Substitutional As on the O site in beta-Ga2O3 in No. 12 (As off-center from the threefold O site adjoining two tetrahedrally coordinated Ga, charge state -1, at 1×10²⁰ defects cm⁻³, direction-averaged, excluding scattering by free carriers) was studied in PBEsol (partly with r²SCAN force constants) + T-matrix and Boltzmann transport (remark: the same calculation in r2SCAN missed its lab check on dopants that give free carriers), where its LTC at room temperature with the defect modelled solely by its mass difference ΔM equals 16.0 W/(m·K).

a-Al2O3/a-SiO2 interface with a nearby oxygen vacancy (3-coordinated site (all Al) in amorphous Al2O3, 0.5 Å away from interface 2) was studied in TASK (remark: one site in one model; a metastable level in HSE06; includes a wider rearrangement of the stack; not converged with the cell's size; a lower structure may be missing; the same calculation in HSE06 missed its lab check), where its E(+2/+1) − EV, with EV of amorphous Al2O3 equals 3.82 eV.